crystal	symmetry	case	theory	volume [Å³/atom]
strontium lutetium hafnium oxide (SrLu₂HfO₆)	R3̄	(0001) biaxial strain, ε = -1%	DFT-PBEsol	14.5